Compound, System, Method, Remark, Result
"Mo(110), with half a layer of O in threefold hollows (2×1)", "one impact of a neutral 25 eV Ar atom, incident along the normal, on a line that passes 0.72 Å from O 1.1 Å above the top and 0.97 Å from Mo 0.1 Å below the top, slab at 0 K, depths below the host's highest atom, negative above it", r2SCAN molecular dynamics, "one trajectory, not a mean", kinetic energy of the slab (at 46.3 fs) 15.49 eV; kinetic energy of the slab (at 60.9 fs) 8.70 eV; kinetic energy of the slab (at 74.8 fs) 8.02 eV; kinetic energy of the slab (at 88.6 fs) 7.77 eV; kinetic energy of the slab (at 102.4 fs) 6.58 eV; kinetic energy of the slab (at 143.5 fs) 7.58 eV
oxygen–tungsten neutral-atom pair in isolation, "lowest electronic state found, spin-unrestricted", scalar-relativistic CCSD(T), unlike r2SCAN's, net number of unpaired spins (1 Å apart) 2; net number of unpaired spins (1.1 Å apart) 2; net number of unpaired spins (1.2 Å apart) 2; net number of unpaired spins (1.3 Å apart) 2; net number of unpaired spins (1.4 Å apart) 2; net number of unpaired spins (1.5 Å apart) 2
"(Ca, Hf)-codoped w-AlN with Ca on 8.33% and Hf on 8.33% of cation sites", "(0001) film at +2% biaxial strain, one quasi-random Al40Ca4Hf4N48 cell, single domain", DFT-r2SCAN, not checked against measurements, "piezoelectric constant e33 2.17 C/m²; piezoelectric constant e31 -0.52 C/m²; piezoelectric constant e15 -0.19 C/m²; piezoelectric constant e31,f of a clamped film -1.50 C/m²"
bare wurtzite ZnO(10-10), "ordered monolayer of the thiol C8H18S (R-SH → RS* + H*, R = octyl, H* on a surface anion)", optB88-vdW on rev-vdW-DF2 geometries, this kind of calculation missed its lab check, "packing density with the lowest energy per molecule (out of 2.98, 3.98 and 4.47) 2.98 molecules/nm²"
ferroelectric lithium tantalate, B atom occupying an O lattice site, DFT-HSE06, the host's gap is unsure, transition level above valence band (+3/-1) 4.60 eV; transition level below conduction band (+3/-1) 0.89 eV; transition level above valence band (-1/-3) 4.62 eV; transition level below conduction band (-1/-3) 0.87 eV
tetragonal (P42/nmc) ZrO2 with Ce on 6.25% of the cation sites, "clamped to the polar phase's (001) plane at +1% biaxial strain, in its own lowest orientation, one quasi-random Zr30Ce2O64 cell", DFT (LDA), not checked against measurements, shortest edge of the pseudocubic cell 5.018 Å; middle edge of the pseudocubic cell 5.094 Å; longest edge of the pseudocubic cell 5.281 Å
"hexafluoroacetylacetone (enol) adsorbed on Ge(100)-(2×1), with one H on each dimer atom", "coverage 0.78 per nm², intact", r2SCAN+rVV10, -, net Bader charge on the adsorbate -0.08 e; vacuum level shift on adsorption -0.17 eV
"MFM capacitor at V = 0 (film: Pca21 ZrO2 (001), both electrodes: Re (0001))", "8 cation planes thick, hcp Re strained to fit the film, abrupt single-domain model, polarization counted from cubic fluorite, planes counted from the interface that the polarization points away from", r2SCAN+rVV10, not checked against measurements; the electrode is strained by up to 6.0%, density of states at the Fermi level in cation plane 1 0.14 per eV per cation; density of states at the Fermi level in cation plane 2 0.0079 per eV per cation; density of states at the Fermi level in cation plane 3 0.00042 per eV per cation; density of states at the Fermi level in cation plane 4 3.9e-05 per eV per cation; density of states at the Fermi level in cation plane 5 3.9e-05 per eV per cation; density of states at the Fermi level in cation plane 6 0.00044 per eV per cation
elementary step RuO(C6H6)* + * → Ru(C6H6)* + O* on Ru(10-11), -, harmonic transition-state theory on optB88-vdW//rev-vdW-DF2, "the same calculation in rev-vdW-DF2 missed its lab check on barriers; close to its periodic image, so may depend on the cell's size", "log10 of the forward rate constant in s⁻¹ (200 °C) 9.6; log10 of the forward rate constant in s⁻¹ (300 °C) 10.2; log10 of the forward rate constant in s⁻¹ (400 °C) 10.6; log10 of the backward rate constant in s⁻¹ (300 °C, per site at unit coverages) 8.6"
"amorphous mixed oxide of indium, gallium and zinc in the atomic proportions 5:1:6", "O atom (bonded to 1 In and 3 Zn; 2.75 Å from the defect) at interstitial H (charge -1; as H on metal; nearest metals Zn at 1.7 Å, Zn at 1.8 Å, In at 2.6 Å, In at 2.9 Å and Ga at 3.0 Å)", LAK on r2SCAN geometries, "such values missed their lab check; a learned potential made the glass; usually not the lowest form at this charge; the sign means little, as η is near 1", quadrupole coupling C_Q of ¹⁷O -2.44 MHz
a-InGaO (In:Ga = 1:2), "In atom (neighbours O at 2.06, 2.07, 2.09, 2.33 and 2.40 Å; nearest metal Ga at 3.06 Å; 2.02 Å from the defect) at an O vacancy (charge +1; the missing O was bonded to 1 In and 2 Ga; nearest metals Ga at 1.8 Å, Ga at 1.9 Å, In at 2.0 Å, Ga at 3.0 Å and Ga at 3.3 Å)", LAK on r2SCAN geometries, a learned potential made the glass; this form is never the stable one in HSE06, net s spin on the atom (in its PAW sphere) 0.024 electrons; net p spin on the atom (in its PAW sphere) 0.015 electrons; net d spin on the atom (in its PAW sphere) 0.005 electrons
boron–lead neutral-atom pair in isolation, "lowest electronic state found, classical scattering by the repulsive part of the potential, by centre-of-mass energy", scalar-relativistic ωB97M-V, not checked against measurements, momentum-transfer cross section (at 100 eV) 2.88 Å²; momentum-transfer cross section (at 300 eV) 1.66 Å²; momentum-transfer cross section (at 1000 eV) 0.801 Å²; momentum-transfer cross section (at 3000 eV) 0.360 Å²